Relaxed structures from a DFT study of a Ga vacancy near the interface of pseudomorphic Al0.25Ga0.75N on GaN(0001)

They can include metastable forms and reference structures, such as a clean host or a free molecule. Learned potentials proposed many of the starting structures, and made any amorphous part.

A periodic cell (Al20Ga139N160, charge +3), relaxed in r2SCAN:
319
Lattice="12.7344 0 0 0 11.0283 0 0 0 25.7721" pbc="T T T"
N 3.185 1.822 0.668
N 6.368 1.839 0.727
N 9.549 1.836 0.676
N 12.732 1.835 0.722
N 1.585 4.597 0.705
N 4.791 4.6 0.719
N 7.966 4.592 0.713
N 11.149 4.59 0.712
N 9.555 7.35 0.714
N 0.003 7.351 0.673
N 3.186 7.354 0.723
N 6.373 7.354 0.671
N 1.593 10.105 0.716
N 4.775 10.105 0.727
N 7.963 10.107 0.718
N 11.142 10.102 0.721
Ga 3.19 3.67 1.322
Ga 9.554 3.668 1.349
Ga 1.587 6.432 1.349
Ga 7.959 6.433 1.347
Ga 11.148 6.431 1.35
Ga 1.597 0.918 1.352
Ga 4.773 0.921 1.355
Ga 7.968 0.917 1.356
Ga 11.132 0.916 1.353
Ga 0.001 3.676 1.358
Ga 6.376 3.682 1.361
Ga 4.791 6.435 1.351
Ga -0.001 9.182 1.355
Ga 3.181 9.19 1.37
Ga 6.375 9.18 1.355
Ga 9.551 9.183 1.363
N 1.594 0.92 3.299
N 4.774 0.92 3.3
N 7.961 0.92 3.302
N 11.14 0.919 3.3
N 0.003 3.676 3.303
N 3.185 3.674 3.283
N 6.37 3.677 3.306
N 9.553 3.675 3.298
N 1.591 6.433 3.297
N 4.779 6.436 3.3
N 7.959 6.435 3.297
N 11.146 6.434 3.297
N 0.001 9.188 3.301
N 3.183 9.191 3.309
N 6.368 9.189 3.301
N 9.551 9.19 3.306
Ga -0.001 1.837 3.939
Ga 3.183 1.842 3.94
Ga 6.368 1.838 3.94
Ga 9.551 1.839 3.944
Ga 1.597 4.593 3.936
Ga 4.773 4.595 3.935
Ga 7.963 4.598 3.94
Ga 11.143 4.596 3.939
Ga 0 7.351 3.943
Ga 3.185 7.351 3.941
Ga 6.37 7.352 3.944
Ga 9.551 7.351 3.94
Ga 1.59 10.11 3.943
Ga 4.777 10.109 3.942
Ga 7.959 10.109 3.942
Ga 11.142 10.109 3.942
N 0.001 1.84 5.889
N 3.184 1.841 5.889
N 6.368 1.84 5.89
N 9.552 1.84 5.892
N 1.595 4.597 5.887
N 4.776 4.597 5.887
N 7.961 4.598 5.89
N 11.145 4.597 5.889
N 0.002 7.354 5.892
N 3.185 7.354 5.89
N 6.369 7.355 5.892
N 9.553 7.354 5.89
N 1.592 10.113 5.892
N 4.777 10.112 5.891
N 7.96 10.112 5.891
N 11.144 10.111 5.891
Ga 1.594 0.922 6.53
Ga 4.777 0.922 6.529
Ga 7.962 0.921 6.53
Ga 11.145 0.921 6.53
Ga 0.004 3.679 6.529
Ga 3.187 3.679 6.53
Ga 6.37 3.679 6.529
Ga 9.554 3.679 6.529
Ga 1.595 6.434 6.53
Ga 4.778 6.434 6.529
Ga 7.963 6.435 6.53
Ga 11.145 6.435 6.53
Ga 0.002 9.193 6.531
Ga 3.186 9.193 6.53
Ga 6.37 9.193 6.53
Ga 9.554 9.192 6.531
N 1.591 0.924 8.48
N 4.774 0.924 8.479
N 7.958 0.924 8.479
N 11.142 0.923 8.48
N 0 3.681 8.482
N 3.183 3.681 8.48
N 6.367 3.681 8.481
N 9.551 3.681 8.479
N 1.591 6.438 8.48
N 4.774 6.438 8.48
N 7.959 6.439 8.479
N 11.142 6.438 8.48
N -0.001 9.195 8.481
N 3.182 9.196 8.482
N 6.366 9.196 8.48
N 9.55 9.195 8.483
Ga 3.181 1.843 9.118
Ga 6.365 1.841 9.117
Ga 9.548 1.843 9.117
Ga 12.732 1.841 9.119
Ga 1.591 4.601 9.12
Ga 4.773 4.601 9.119
Ga 7.959 4.601 9.117
Ga 11.14 4.601 9.119
Ga 3.181 7.357 9.118
Ga 6.366 7.358 9.116
Ga 9.549 7.356 9.12
Ga 12.732 7.357 9.118
Ga 1.588 10.114 9.12
Ga 4.774 10.115 9.12
Ga 7.956 10.115 9.12
Ga 11.141 10.114 9.12
N 3.183 1.845 11.068
N 6.367 1.84 11.069
N 9.549 1.845 11.067
N 12.732 1.841 11.072
N 1.593 4.604 11.073
N 4.774 4.604 11.072
N 7.963 4.604 11.068
N 11.14 4.604 11.071
N -0.001 7.359 11.068
N 3.182 7.359 11.071
N 6.369 7.361 11.065
N 9.551 7.356 11.072
N 1.589 10.117 11.074
N 4.776 10.117 11.072
N 7.956 10.117 11.072
N 11.144 10.116 11.073
Ga 1.592 0.926 11.708
Ga 4.775 0.926 11.707
Ga 7.96 0.926 11.709
Ga 11.139 0.925 11.709
Ga 3.185 3.682 11.707
Ga 6.373 3.681 11.691
Ga 9.552 3.681 11.708
Ga 12.733 3.682 11.695
Ga 1.59 6.444 11.707
Ga 4.779 6.446 11.702
Ga 7.959 6.441 11.708
Ga 11.145 6.441 11.711
Ga 0 9.194 11.711
Ga 3.184 9.198 11.701
Ga 6.368 9.196 11.71
Ga 9.55 9.196 11.699
N 6.376 3.68 13.636
N 12.731 3.682 13.644
N 9.548 9.196 13.646
N 1.618 0.943 13.669
N 4.744 0.944 13.668
N 7.987 0.944 13.669
N 11.107 0.941 13.67
N 9.552 3.648 13.667
N 3.185 3.651 13.671
N 1.561 6.463 13.669
N 4.807 6.47 13.66
N 7.928 6.459 13.668
N 11.174 6.458 13.673
N -0.001 9.161 13.673
N 3.183 9.201 13.652
N 6.365 9.167 13.671
Ga 4.792 4.614 14.248
Al 3.182 1.842 14.255
Ga 6.365 1.846 14.276
Al 9.546 1.846 14.265
Ga 12.727 1.843 14.271
Ga 1.585 4.607 14.262
Ga 7.963 4.604 14.276
Ga 11.14 4.603 14.279
Al -0.001 7.36 14.271
Ga 3.184 7.362 14.277
Al 6.37 7.364 14.265
Ga 9.55 7.358 14.281
Ga 1.589 10.116 14.279
Ga 4.776 10.12 14.283
Ga 7.959 10.117 14.28
Ga 11.139 10.113 14.278
N 3.179 1.843 16.159
N 9.542 1.846 16.163
N 6.359 1.882 16.244
N 12.722 1.875 16.237
N 1.555 4.589 16.23
N 4.838 4.607 16.197
N 7.937 4.586 16.237
N 11.176 4.583 16.244
N 0.003 7.359 16.177
N 3.183 7.4 16.245
N 6.374 7.368 16.163
N 9.553 7.39 16.242
N 1.619 10.102 16.248
N 7.989 10.099 16.241
N 11.108 10.09 16.24
N 4.743 10.107 16.254
Ga 3.219 3.707 16.729
Ga 1.583 0.932 16.814
Ga 4.765 0.938 16.83
Ga 7.96 0.927 16.832
Ga 11.118 0.919 16.822
Al 6.377 3.691 16.822
Ga 9.552 3.675 16.837
Al 12.73 3.675 16.816
Ga 1.589 6.446 16.822
Ga 7.955 6.442 16.837
Ga 11.146 6.44 16.838
Ga 4.791 6.452 16.825
Al 3.182 9.203 16.834
Ga 6.371 9.193 16.837
Al 9.545 9.19 16.832
Ga 12.73 9.192 16.838
N 0.012 3.659 18.733
N 3.257 3.703 18.657
N 6.384 3.685 18.717
N 3.179 9.209 18.738
N 9.539 9.181 18.73
N 7.973 0.941 18.799
N 11.074 0.919 18.782
N 1.608 0.965 18.81
N 4.703 0.98 18.847
N 9.564 3.641 18.804
N 1.573 6.437 18.832
N 4.814 6.48 18.785
N 7.926 6.456 18.801
N 11.184 6.452 18.807
N 0.006 9.155 18.811
N 6.358 9.171 18.806
Al 3.151 1.956 19.232
Ga 1.658 4.557 19.238
Al 9.532 1.839 19.389
Ga 12.67 1.813 19.386
Ga 6.365 1.868 19.379
Ga 4.808 4.62 19.404
Ga 7.963 4.597 19.401
Ga 11.16 4.593 19.393
Al 0.004 7.349 19.388
Ga 3.204 7.372 19.38
Al 6.372 7.362 19.397
Ga 9.55 7.352 19.4
Ga 1.597 10.124 19.392
Ga 4.767 10.129 19.379
Ga 7.962 10.11 19.398
Ga 11.119 10.092 19.388
N 2.382 2.501 21.025
N 1.716 3.561 21.077
N 9.516 1.837 21.284
N 4.947 4.663 21.303
N 0.008 7.351 21.292
N 6.377 7.364 21.293
N 12.557 1.752 21.359
N 6.369 1.895 21.353
N 7.96 4.567 21.363
N 11.241 4.558 21.36
N 3.216 7.442 21.356
N 9.562 7.36 21.364
N 11.075 10.043 21.353
N 1.635 10.134 21.366
N 4.752 10.121 21.356
N 7.992 10.089 21.367
Ga 11.021 0.847 21.993
Ga 1.429 0.924 22.017
Ga 7.989 0.916 21.979
Al 12.639 3.491 22.01
Al 6.369 3.701 21.981
Ga 9.562 3.662 21.973
Ga 4.796 6.416 21.982
Ga 7.956 6.419 21.968
Ga 11.15 6.412 21.985
Al 9.534 9.15 21.976
Ga 6.402 9.151 21.983
Ga 12.702 9.226 21.974
Al 3.203 9.257 21.986
Ga 5.069 0.789 22.101
Ga 1.615 6.806 22.089
N 1.619 0.937 23.926
N 4.746 0.931 23.939
N 7.985 0.938 23.93
N 11.089 0.919 23.942
N 9.565 3.628 23.925
N 0.009 3.658 23.856
N 6.382 3.678 23.869
N 7.928 6.449 23.924
N 11.182 6.444 23.929
N 1.561 6.454 23.929
N 4.819 6.462 23.931
N 0 9.145 23.921
N 3.182 9.19 23.868
N 6.365 9.152 23.93
N 9.545 9.179 23.866
N 3.204 3.637 24.071
Al 3.179 1.845 24.537
Ga 1.613 4.564 24.511
Ga 4.782 4.59 24.515
Ga 7.967 4.594 24.538
Ga 11.149 4.588 24.544
Ga 9.547 7.348 24.541
Ga 7.966 10.104 24.548
Al 9.546 1.836 24.559
Ga 12.714 1.826 24.564
Ga 6.391 1.873 24.572
Al 6.379 7.347 24.55
Ga 3.221 7.356 24.567
Al 12.711 7.353 24.567
Ga 1.593 10.098 24.552
Ga 4.772 10.078 24.573
Ga 11.125 10.092 24.554

A periodic cell (Al20Ga139N160, net moment 1 μB), relaxed in r2SCAN:
319
Lattice="12.7344 0 0 0 11.0283 0 0 0 25.7721" pbc="T T T"
N 3.182 1.826 0.677
N 6.368 1.837 0.719
N 9.55 1.836 0.671
N 12.731 1.837 0.719
N 1.581 4.597 0.718
N 4.784 4.597 0.718
N 7.958 4.593 0.715
N 11.141 4.592 0.715
N 3.182 7.354 0.718
N 6.368 7.351 0.669
N 9.55 7.352 0.713
N 12.731 7.351 0.669
N 1.591 10.104 0.715
N 4.774 10.104 0.715
N 7.96 10.107 0.716
N 11.139 10.107 0.716
Ga 1.59 0.916 1.344
Ga 4.774 0.916 1.344
Ga 7.965 0.919 1.343
Ga 11.134 0.919 1.342
Ga 3.182 3.668 1.331
Ga 9.55 3.667 1.342
Ga 1.584 6.44 1.343
Ga 4.781 6.44 1.343
Ga 7.954 6.435 1.341
Ga 11.145 6.435 1.34
Ga 6.368 9.183 1.341
Ga 12.731 9.183 1.341
Ga 6.371 3.672 1.355
Ga 12.728 3.672 1.355
Ga 3.182 9.191 1.353
Ga 9.55 9.188 1.352
N 1.591 0.918 3.298
N 4.773 0.918 3.298
N 7.96 0.919 3.297
N 11.139 0.919 3.297
N 3.182 3.673 3.289
N 6.366 3.675 3.304
N 9.549 3.673 3.297
N 12.732 3.675 3.304
N 1.588 6.434 3.297
N 4.776 6.434 3.297
N 7.956 6.433 3.296
N 11.143 6.433 3.295
N 3.182 9.19 3.304
N 6.366 9.187 3.296
N 9.549 9.189 3.303
N 12.732 9.187 3.296
Ga 3.182 1.838 3.935
Ga 6.367 1.836 3.935
Ga 9.55 1.837 3.939
Ga 12.732 1.836 3.935
Ga 1.592 4.594 3.932
Ga 4.773 4.594 3.932
Ga 7.959 4.595 3.935
Ga 11.14 4.595 3.935
Ga 3.182 7.351 3.934
Ga 6.367 7.351 3.938
Ga 9.55 7.35 3.934
Ga 12.732 7.351 3.938
Ga 1.589 10.108 3.935
Ga 4.775 10.108 3.935
Ga 7.957 10.108 3.935
Ga 11.142 10.108 3.934
N 3.182 1.838 5.888
N 6.366 1.838 5.889
N 9.55 1.838 5.891
N 12.733 1.837 5.888
N 1.591 4.595 5.887
N 4.774 4.595 5.887
N 7.958 4.595 5.888
N 11.141 4.595 5.888
N 3.182 7.351 5.888
N 6.366 7.352 5.89
N 9.55 7.351 5.888
N 12.733 7.352 5.89
N 1.59 10.109 5.889
N 4.775 10.109 5.889
N 7.958 10.109 5.888
N 11.142 10.109 5.888
Ga 1.59 0.919 6.525
Ga 4.774 0.919 6.525
Ga 7.957 0.918 6.526
Ga 11.142 0.918 6.526
Ga -0.001 3.676 6.525
Ga 3.182 3.676 6.525
Ga 6.366 3.676 6.525
Ga 9.55 3.676 6.526
Ga 1.591 6.432 6.525
Ga 4.774 6.432 6.526
Ga 7.958 6.433 6.526
Ga 11.141 6.433 6.526
Ga 3.182 9.19 6.526
Ga 6.366 9.19 6.526
Ga 9.55 9.19 6.526
Ga 12.733 9.19 6.526
N 1.59 0.919 8.478
N 4.774 0.919 8.478
N 7.957 0.919 8.479
N 11.141 0.919 8.479
N 3.182 3.677 8.478
N 6.366 3.677 8.481
N 9.549 3.677 8.479
N 12.733 3.677 8.481
N 1.591 6.434 8.479
N 4.774 6.434 8.479
N 7.958 6.434 8.479
N 11.141 6.434 8.479
N 3.182 9.191 8.481
N 6.366 9.191 8.479
N 9.549 9.191 8.481
N 12.733 9.191 8.479
Ga 3.182 1.839 9.114
Ga 6.366 1.837 9.117
Ga 9.55 1.839 9.115
Ga 12.733 1.837 9.117
Ga 1.592 4.596 9.117
Ga 4.773 4.596 9.117
Ga 7.959 4.596 9.117
Ga 11.14 4.596 9.117
Ga -0.001 7.353 9.115
Ga 3.182 7.351 9.117
Ga 6.366 7.353 9.115
Ga 9.55 7.352 9.118
Ga 1.589 10.111 9.117
Ga 4.775 10.111 9.117
Ga 7.957 10.11 9.118
Ga 11.142 10.11 9.118
N 3.182 1.839 11.066
N 6.366 1.837 11.071
N 9.55 1.839 11.066
N 12.733 1.837 11.071
N 1.593 4.598 11.071
N 4.772 4.598 11.071
N 7.96 4.598 11.072
N 11.139 4.598 11.072
N 3.182 7.351 11.071
N 6.366 7.354 11.066
N 9.55 7.351 11.072
N 12.733 7.354 11.066
N 1.588 10.112 11.071
N 4.777 10.112 11.071
N 7.956 10.112 11.072
N 11.143 10.112 11.072
Ga 1.592 0.921 11.71
Ga 4.772 0.921 11.71
Ga 7.96 0.921 11.711
Ga 11.139 0.921 11.711
Ga 3.182 3.676 11.71
Ga 6.366 3.677 11.7
Ga 9.549 3.675 11.711
Ga 12.733 3.677 11.699
Ga 1.589 6.436 11.711
Ga 4.776 6.436 11.711
Ga 7.956 6.435 11.711
Ga 11.143 6.436 11.711
Ga 3.182 9.192 11.699
Ga 6.366 9.19 11.711
Ga 9.549 9.191 11.701
Ga 12.733 9.19 11.711
N 6.366 3.678 13.645
N 12.732 3.678 13.645
N 3.182 9.194 13.644
N 9.549 9.192 13.647
N 1.622 0.939 13.668
N 4.743 0.939 13.668
N 7.989 0.938 13.669
N 11.11 0.938 13.669
N 3.182 3.643 13.668
N 9.549 3.642 13.669
N 1.559 6.454 13.669
N 4.805 6.454 13.669
N 7.927 6.453 13.67
N 11.172 6.453 13.67
N 6.366 9.157 13.67
N 12.733 9.157 13.669
Al 3.182 1.84 14.272
Ga 6.366 1.84 14.285
Al 9.55 1.839 14.275
Ga 12.733 1.84 14.285
Ga 1.59 4.597 14.285
Ga 4.775 4.598 14.285
Ga 7.958 4.597 14.287
Ga 11.141 4.597 14.286
Ga 3.182 7.357 14.285
Al 6.367 7.355 14.274
Ga 9.55 7.354 14.289
Al 12.732 7.355 14.274
Ga 1.591 10.112 14.287
Ga 4.774 10.112 14.287
Ga 7.958 10.111 14.288
Ga 11.141 10.111 14.288
N 3.182 1.841 16.164
N 9.55 1.84 16.168
N 6.367 1.875 16.238
N 12.732 1.875 16.238
N 1.559 4.581 16.239
N 4.806 4.581 16.239
N 7.928 4.58 16.241
N 11.171 4.58 16.241
N 3.182 7.395 16.238
N 6.368 7.356 16.167
N 9.55 7.389 16.244
N 12.732 7.356 16.166
N 1.621 10.095 16.242
N 4.743 10.095 16.242
N 7.989 10.093 16.244
N 11.11 10.093 16.244
Ga 1.597 0.927 16.848
Ga 4.768 0.927 16.848
Ga 7.963 0.925 16.848
Ga 11.136 0.924 16.848
Ga 3.182 3.672 16.84
Al 6.367 3.677 16.838
Ga 9.55 3.67 16.848
Al 12.732 3.677 16.838
Ga 1.585 6.442 16.842
Ga 4.779 6.443 16.842
Ga 7.951 6.438 16.849
Ga 11.148 6.438 16.849
Ga 0 9.187 16.85
Al 3.182 9.197 16.845
Ga 6.364 9.187 16.85
Al 9.549 9.191 16.845
N 6.367 3.674 18.726
N 12.732 3.673 18.726
N 3.182 9.201 18.737
N 9.549 9.188 18.736
N 1.621 0.947 18.798
N 4.743 0.947 18.798
N 7.991 0.938 18.805
N 11.107 0.938 18.805
N 3.182 3.647 18.799
N 9.549 3.637 18.805
N 1.561 6.461 18.794
N 4.804 6.461 18.794
N 7.923 6.452 18.807
N 11.176 6.452 18.807
N 0 9.155 18.806
N 6.364 9.156 18.806
Ga 0 1.846 19.409
Ga 6.364 1.846 19.409
Al 9.55 1.837 19.408
Al 3.182 1.853 19.431
Ga 1.594 4.591 19.393
Ga 4.77 4.591 19.391
Ga 7.949 4.589 19.408
Ga 11.151 4.589 19.407
Al 0.002 7.354 19.407
Ga 3.182 7.368 19.402
Al 6.362 7.354 19.407
Ga 9.55 7.357 19.41
Ga 1.597 10.12 19.416
Ga 4.768 10.12 19.416
Ga 7.963 10.106 19.408
Ga 11.136 10.105 19.408
N 3.183 1.731 21.271
N 9.55 1.832 21.299
N 1.375 4.683 21.299
N 4.994 4.685 21.298
N 6.371 7.36 21.299
N 12.728 7.359 21.299
N 6.377 1.867 21.369
N 12.723 1.867 21.369
N 7.937 4.572 21.369
N 11.163 4.571 21.369
N 3.182 7.407 21.366
N 9.55 7.385 21.369
N 1.613 10.09 21.374
N 4.751 10.091 21.374
N 7.995 10.086 21.368
N 11.104 10.086 21.368
Ga 1.609 0.95 21.974
Ga 7.966 0.914 21.973
Ga 11.133 0.914 21.972
Ga 4.756 0.951 21.975
Al 6.394 3.647 21.986
Al 12.707 3.647 21.985
Ga 9.551 3.658 21.973
Ga 7.95 6.433 21.97
Ga 11.149 6.432 21.97
Ga 1.597 6.465 21.98
Ga 4.768 6.467 21.982
Al 3.182 9.21 21.971
Ga 6.368 9.191 21.973
Al 9.55 9.184 21.973
Ga 12.731 9.19 21.973
N 1.617 0.93 23.936
N 4.748 0.931 23.937
N 7.994 0.936 23.932
N 11.105 0.936 23.932
N 9.55 3.63 23.931
N 6.374 3.668 23.872
N 12.725 3.668 23.872
N 7.923 6.449 23.93
N 11.176 6.449 23.93
N 1.555 6.464 23.932
N 4.81 6.464 23.932
N 6.371 9.149 23.932
N 12.728 9.149 23.931
N 3.182 9.19 23.868
N 9.549 9.187 23.867
N 3.183 3.641 24.181
Al 3.182 1.783 24.545
Ga 6.367 1.834 24.54
Al 9.55 1.833 24.544
Ga 12.732 1.834 24.54
Ga 1.548 4.616 24.529
Ga 4.817 4.616 24.529
Ga 7.962 4.591 24.536
Ga 11.138 4.591 24.535
Ga 3.182 7.362 24.541
Al 6.373 7.356 24.543
Ga 9.55 7.354 24.532
Al 12.726 7.356 24.542
Ga 1.589 10.1 24.532
Ga 4.775 10.1 24.532
Ga 7.964 10.105 24.535
Ga 11.135 10.105 24.534

A periodic cell (Al20Ga139N160, charge +1, net moment 2 μB), relaxed in r2SCAN:
319
Lattice="12.7344 0 0 0 11.0283 0 0 0 25.7721" pbc="T T T"
N 3.184 1.826 0.67
N 6.369 1.838 0.721
N 9.551 1.837 0.672
N 12.732 1.838 0.721
N 1.582 4.597 0.709
N 4.784 4.597 0.709
N 7.959 4.593 0.717
N 11.142 4.593 0.717
N 3.183 7.354 0.718
N 6.369 7.352 0.67
N 9.55 7.353 0.714
N 12.732 7.352 0.67
N 1.592 10.104 0.717
N 4.775 10.104 0.717
N 7.961 10.107 0.717
N 11.14 10.107 0.717
Ga 1.596 0.918 1.338
Ga 4.772 0.918 1.338
Ga 7.966 0.92 1.34
Ga 11.137 0.92 1.34
Ga 0 3.676 1.347
Ga 3.184 3.669 1.315
Ga 6.368 3.676 1.347
Ga 9.551 3.668 1.339
Ga 1.586 6.435 1.334
Ga 4.782 6.435 1.334
Ga 7.955 6.435 1.337
Ga 11.148 6.435 1.337
Ga -0.001 9.183 1.338
Ga 6.369 9.183 1.339
Ga 9.552 9.188 1.349
Ga 3.184 9.189 1.351
N 1.591 0.919 3.295
N 4.772 0.919 3.295
N 7.96 0.919 3.297
N 11.138 0.919 3.297
N 3.182 3.674 3.283
N 6.366 3.676 3.301
N 9.549 3.673 3.296
N 12.732 3.676 3.301
N 1.588 6.434 3.293
N 4.776 6.434 3.293
N 7.956 6.434 3.295
N 11.142 6.434 3.295
N 3.182 9.19 3.303
N 6.366 9.188 3.296
N 9.549 9.189 3.303
N 12.732 9.188 3.296
Ga 3.18 1.84 3.931
Ga 6.364 1.837 3.932
Ga 9.548 1.838 3.937
Ga 12.731 1.837 3.932
Ga 1.592 4.594 3.927
Ga 4.769 4.594 3.927
Ga 7.956 4.595 3.932
Ga 11.139 4.595 3.932
Ga 3.18 7.35 3.931
Ga 6.364 7.351 3.935
Ga 9.548 7.351 3.933
Ga 12.731 7.351 3.935
Ga 1.588 10.109 3.933
Ga 4.773 10.109 3.933
Ga 7.955 10.109 3.933
Ga 11.14 10.109 3.933
N -0.001 1.838 5.886
N 3.183 1.839 5.885
N 6.366 1.838 5.886
N 9.55 1.838 5.889
N 1.592 4.595 5.883
N 4.774 4.595 5.883
N 7.958 4.595 5.886
N 11.142 4.595 5.886
N -0.001 7.352 5.888
N 3.183 7.352 5.885
N 6.366 7.352 5.888
N 9.55 7.352 5.887
N 1.591 10.109 5.887
N 4.775 10.109 5.887
N 7.958 10.109 5.887
N 11.142 10.109 5.887
Ga 1.593 0.919 6.525
Ga 4.776 0.919 6.525
Ga 7.959 0.919 6.527
Ga 11.144 0.919 6.527
Ga 0.001 3.676 6.525
Ga 3.184 3.676 6.525
Ga 6.367 3.676 6.525
Ga 9.551 3.677 6.527
Ga 1.593 6.432 6.525
Ga 4.776 6.432 6.525
Ga 7.96 6.433 6.527
Ga 11.143 6.433 6.527
Ga 0.001 9.19 6.527
Ga 3.184 9.19 6.526
Ga 6.368 9.19 6.527
Ga 9.551 9.19 6.527
N 1.59 0.92 8.476
N 4.773 0.92 8.476
N 7.957 0.92 8.478
N 11.141 0.92 8.477
N 3.182 3.677 8.476
N 6.365 3.677 8.479
N 9.549 3.677 8.477
N 12.732 3.677 8.479
N 1.59 6.434 8.476
N 4.773 6.434 8.476
N 7.957 6.434 8.477
N 11.14 6.434 8.477
N 3.182 9.191 8.479
N 6.365 9.191 8.477
N 9.549 9.191 8.48
N 12.732 9.191 8.477
Ga 3.18 1.839 9.117
Ga 6.364 1.838 9.12
Ga 9.548 1.839 9.118
Ga 12.731 1.838 9.12
Ga 1.59 4.597 9.12
Ga 4.771 4.597 9.12
Ga 7.957 4.597 9.12
Ga 11.138 4.597 9.12
Ga 3.18 7.352 9.119
Ga 6.364 7.353 9.118
Ga 9.548 7.352 9.121
Ga 12.731 7.353 9.118
Ga 1.587 10.111 9.12
Ga 4.773 10.111 9.12
Ga 7.955 10.111 9.12
Ga 11.14 10.111 9.12
N 3.182 1.839 11.065
N 6.366 1.837 11.07
N 9.549 1.839 11.065
N 12.733 1.837 11.07
N 1.593 4.598 11.07
N 4.772 4.598 11.07
N 7.96 4.598 11.07
N 11.139 4.598 11.07
N 3.182 7.351 11.07
N 6.366 7.353 11.065
N 9.549 7.351 11.071
N 12.733 7.353 11.065
N 1.588 10.112 11.07
N 4.776 10.112 11.07
N 7.955 10.112 11.071
N 11.143 10.112 11.071
Ga 1.593 0.921 11.715
Ga 4.773 0.921 11.715
Ga 7.96 0.921 11.715
Ga 11.14 0.921 11.715
Ga -0.001 3.677 11.704
Ga 3.183 3.676 11.714
Ga 6.367 3.677 11.704
Ga 9.55 3.675 11.715
Ga 1.589 6.435 11.715
Ga 4.777 6.436 11.715
Ga 7.957 6.435 11.715
Ga 11.143 6.435 11.715
Ga -0.001 9.19 11.715
Ga 3.183 9.192 11.703
Ga 6.367 9.19 11.715
Ga 9.55 9.191 11.705
N 6.366 3.678 13.646
N 12.732 3.678 13.646
N 3.182 9.193 13.645
N 9.549 9.191 13.648
N 1.621 0.939 13.669
N 4.743 0.939 13.669
N 7.989 0.938 13.669
N 11.109 0.938 13.669
N 3.182 3.642 13.669
N 9.549 3.642 13.67
N 1.559 6.453 13.669
N 4.805 6.453 13.669
N 7.927 6.453 13.67
N 11.171 6.453 13.67
N 6.366 9.156 13.67
N 12.732 9.156 13.67
Al 3.182 1.84 14.276
Ga 6.366 1.84 14.288
Al 9.549 1.839 14.278
Ga 12.731 1.84 14.288
Ga 1.589 4.597 14.289
Ga 4.774 4.597 14.289
Ga 7.957 4.597 14.29
Ga 11.14 4.597 14.29
Ga 3.182 7.356 14.289
Al 6.366 7.354 14.277
Ga 9.549 7.354 14.292
Al 12.732 7.354 14.277
Ga 1.59 10.11 14.29
Ga 4.773 10.11 14.29
Ga 7.957 10.11 14.292
Ga 11.14 10.11 14.292
N 3.182 1.841 16.168
N 9.55 1.839 16.169
N 6.368 1.875 16.24
N 12.731 1.875 16.24
N 1.559 4.58 16.242
N 4.805 4.58 16.242
N 7.928 4.579 16.243
N 11.171 4.579 16.243
N 3.182 7.393 16.24
N 6.367 7.355 16.168
N 9.55 7.388 16.246
N 12.732 7.355 16.168
N 1.621 10.093 16.242
N 4.743 10.093 16.242
N 7.989 10.093 16.245
N 11.11 10.092 16.245
Ga 1.594 0.924 16.845
Ga 4.771 0.924 16.845
Ga 3.182 3.673 16.843
Al 6.367 3.677 16.842
Al 12.732 3.677 16.842
Ga 1.585 6.442 16.846
Ga 4.78 6.442 16.846
Al 3.182 9.195 16.847
Al 9.549 9.191 16.847
Ga 7.964 0.924 16.851
Ga 11.135 0.924 16.85
Ga 9.55 3.67 16.851
Ga 7.951 6.438 16.852
Ga 11.148 6.438 16.852
Ga -0.001 9.185 16.851
Ga 6.366 9.185 16.851
N 6.366 3.674 18.73
N 12.733 3.674 18.73
N 3.182 9.199 18.738
N 9.549 9.189 18.738
N 1.62 0.944 18.798
N 4.744 0.944 18.798
N 7.991 0.938 18.807
N 11.108 0.938 18.806
N 3.182 3.646 18.806
N 9.549 3.638 18.806
N 1.561 6.459 18.798
N 4.804 6.459 18.798
N 7.923 6.452 18.809
N 11.176 6.452 18.809
N 0 9.155 18.807
N 6.364 9.155 18.807
Ga 6.366 1.847 19.409
Al 9.55 1.838 19.409
Ga 12.733 1.847 19.409
Al 3.182 1.85 19.392
Ga 1.592 4.592 19.401
Ga 4.772 4.592 19.4
Ga 7.949 4.59 19.41
Ga 11.15 4.59 19.411
Al 0.002 7.352 19.41
Ga 3.182 7.365 19.406
Al 6.363 7.353 19.409
Ga 9.55 7.357 19.412
Ga 1.596 10.114 19.413
Ga 4.769 10.114 19.413
Ga 7.963 10.105 19.41
Ga 11.135 10.105 19.41
N 3.183 1.662 21.254
N 9.55 1.835 21.301
N 1.381 4.681 21.31
N 4.986 4.682 21.309
N 6.37 7.361 21.301
N 12.729 7.361 21.301
N 6.377 1.869 21.37
N 12.723 1.869 21.37
N 7.936 4.573 21.371
N 11.164 4.572 21.371
N 3.183 7.407 21.368
N 9.55 7.386 21.371
N 1.615 10.091 21.373
N 4.75 10.092 21.373
N 7.995 10.088 21.37
N 11.104 10.088 21.37
Ga 1.576 0.931 21.991
Ga 4.79 0.932 21.992
Ga 7.971 0.916 21.974
Ga 11.129 0.916 21.974
Al 6.392 3.651 21.991
Ga 9.551 3.662 21.975
Al 12.709 3.652 21.991
Ga 7.95 6.433 21.971
Ga 11.149 6.433 21.97
Ga 1.597 6.463 21.984
Ga 4.768 6.464 21.985
Al 3.183 9.206 21.973
Ga 6.372 9.187 21.974
Al 9.55 9.185 21.973
Ga 12.728 9.186 21.974
N 1.616 0.931 23.939
N 4.749 0.931 23.94
N 7.994 0.937 23.934
N 11.105 0.937 23.934
N 9.549 3.632 23.935
N 6.375 3.669 23.876
N 12.723 3.669 23.876
N 1.554 6.464 23.934
N 4.81 6.464 23.934
N 7.923 6.45 23.932
N 11.176 6.451 23.932
N 6.37 9.15 23.934
N 12.729 9.15 23.933
N 3.182 9.192 23.87
N 9.549 9.188 23.869
N 3.182 3.637 24.095
Al 3.182 1.815 24.527
Ga 6.369 1.839 24.54
Al 9.55 1.836 24.543
Ga 12.73 1.839 24.54
Ga 1.577 4.6 24.504
Ga 4.787 4.6 24.504
Ga 7.958 4.593 24.534
Ga 11.141 4.593 24.534
Ga 3.182 7.359 24.536
Al 6.37 7.354 24.541
Ga 9.549 7.354 24.529
Al 12.729 7.354 24.541
Ga 1.591 10.101 24.533
Ga 4.774 10.101 24.533
Ga 7.963 10.106 24.532
Ga 11.135 10.106 24.532
